Formula	Symmetry	Case	Method	Result
CaSm4CdNi2O12	P-1	-	the study of doping limits (r2SCAN, against HSE06's band edges)	CBM energy minus n-type Fermi-level pinning energy 0.69 eV
(001)-oriented Pd2HfMg2 surface	I4/mmm	sites: 2	the study of adsorption in the RPA (on RPBE's orbitals and structures)	energy of on-top H relative to its most favourable other adsorption site in the random phase approximation 0.34 eV; energy of on-top CO relative to the most favourable alternative site in the random-phase approximation 0.26 eV
(11-20)-oriented Rh6La7 surface	P63/m	-	DFT (r2SCAN)	surface energy per unit area 0.94 J/m^2
Li2Mg2SbAs	I-42d	interstitial H	r2SCAN+rVV10, against HSE06's band edges	donor ionisation energy (E_C − E_D) 0.86 eV; acceptor ionisation energy (E_A − E_V) 0.87 eV; depth of the defect's deepest level from the nearer band edge 0.86 eV; H⁺ interstitial formation energy at the valence band edge 1.07 eV